First-principles data

| formula | method | forward barrier E_a,fwd, referenced to the adsorbed reactant [eV] |
|---|---|---|
| CCHCHC* → CHCHC* + C* on the Si-terminated C49-TiSi2(021) surface (a < c < b) | RPBE//rev-vdW-DF2 | 1.39 |